{"formula": "Br6 Cr1 Cs1 Ge1 Tl1", "sg": "I4/m", "xc": "r2SCAN+rVV10", "remark": "the magnetic order is undecided", "maximum magnetic moment on an individual atom [Bohr magnetons]": 3.58, "magnetisation μ0M [T]": 0.15, "energy advantage of parallel spin alignment over the best alternative arrangement [meV per magnetic atom]": 0.0}
{"formula": "Ag1 Ni1 Sr1", "sg": "I4/mmm", "xc": "r2SCAN meta-GGA", "magnetization M [μB per atom]": 0.00}
{"formula": "TaSiN3", "sg": "P63/mmc", "xc": "r2SCAN meta-GGA", "enthalpy of formation [eV atom⁻¹]": -0.97}
{"formula": "Ru1 Sb4 Y3", "sg": "P4/nmm", "case": "spin-unpolarized", "xc": "r2SCAN+rVV10", "enthalpy of formation [eV atom⁻¹]": -0.93}